First-principles data

| Crystal | Space group | Case | Functional | Remark | Result |
|---|---|---|---|---|---|
| MnAu2Ga | Fm-3m | - | PET-OMat-S (machine-learned potential) | - | softest optical mode frequency at q = 0 (negative if unstable) 78.60 cm-1 |
| dinickel germanide | P63/mmc | +1% (0001) biaxial strain | PET-OMat-S (machine-learned potential) | - | cell volume per atom 12.0 Å^3/atom |
| LuInOS | Cmme | - | GGA-PBEsol | without LO-TO splitting | highest optical phonon frequency at Γ 523 cm-1 |
| Ti4ZnInN2 | P-6m2 | -1% uniaxial strain along [1-100] | PET-MAD-S 1.6 (machine-learned potential) | - | softest optical mode frequency at q = 0 (negative if unstable) 78.19 cm-1 |
| iron oxide Fe2O5 | C2/m | using the Ru2O5 cell parameters | HSE03 | - | calculated band gap E_g 0.00 eV |
| W2IrCo | P4/mmm | on the lattice of W2IrRh | BEEF-vdW | - | ρ_0λ within the basal plane 7.822 10⁻¹⁶ Ω m²; c-axis resistivity–mean free path product 12.80 10⁻¹⁶ Ω m² |
| intermetallic NbPt4 | I4/m | - | PBEsol+DMFT | - | largest paramagnetic-state d-shell local moment at long times 0.077 Bohr magnetons; largest instantaneous d-electron local moment 1.703 Bohr magnetons; effective mass enhancement 1.019 |
| intermetallic Ni2CuIn | P4/mmm | - | GGA-PBEsol | - | E_f -0.09 eV atom⁻¹ |
| intermetallic WRh2Al | I4/mmm | - | MACE-MPA-0 (machine-learned potential) | - | single-crystal elastic constant C44 90.18 GPa; VRH Poisson's ratio 0.352; longitudinal sound speed in the polycrystalline material 5.383 km/s; aggregate shear-wave velocity V_S 2.574 km/s; Debye temperature Θ_D from the average sound velocity 355.2 K |
| lithium disulfide | P-1 | - | HSE06+BSE | - | binding energy E_bind of the lowest momentum-direct exciton 0.879 eV; energy of the first bright exciton 2.045 eV |
| magnesium indium gallium oxide Mg2In3GaO8 | R-3m | - | PET-OMAD-S (machine-learned potential) | without LO-TO splitting | highest optical phonon frequency at Γ 604 cm-1 |
| chalcopyrite cadmium germanium phosphide | I-42d | - | PET-OMAD-S (machine-learned potential) | without LO-TO splitting | highest optical phonon frequency at Γ 373 cm-1 |